DFT results

When N on O's site next to S on O's site in monoclinic HfO2 [P21/c] (charge 0, spin 1/2, on the O site with 4 Hf at a mean 2.20 Å and the O site with 3 Hf at a mean 2.08 Å, about C1 symmetry, nucleus: Hf with 6 O at 2.04 to 2.27 Å and 1 S at 2.43 Å, 4.15 Å from the atom with the most spin) is calculated with r²SCAN on HSE06 geometries (remark: this charge is never the stable one; the isotropic part lacks core polarization), the A_iso(¹⁷⁷Hf) is 13.6 MHz and the ¹⁷⁷Hf dipolar HFC A_dip (A∥ = A_iso + 2A_dip) is 1.62 MHz.

We ran DFT-HSE06 on a gallium–tantalum defect pair (GaHf–TaHf) in ordered Hf0.5Zr0.5O2 [Pc] (polar orthorhombic phase, Hf and Zr in alternate (001) planes, charge -1, spin 1/2, about C1 symmetry, nucleus: Hf with 7 O at 2.04 to 2.26 Å, 3.77 Å from the atom with the most spin) (remark: hardly checked against measurements for such a metal; the isotropic part lacks core polarization) and found that its A_iso(¹⁷⁷Hf) is 2.49 MHz and its ¹⁷⁷Hf dipolar HFC A_dip (A∥ = A_iso + 2A_dip) is 0.39 MHz.

When a hafnium–vacancy defect pair (HfLa–VLa) in A-lanthanum sesquioxide (charge -1, spin 1/2, about C1 symmetry, nucleus: Hf with 6 O at 2.07 to 2.15 Å, part of the defect, 3.37 Å from the atom with the most spin) is calculated with PBEsol on HSE06 geometries (remark: this charge is never the stable one; not fully relaxed; the isotropic part lacks core polarization), the A_iso(¹⁷⁷Hf) is -12.3 MHz and the ¹⁷⁷Hf dipolar HFC A_dip (A∥ = A_iso + 2A_dip) is 0.87 MHz.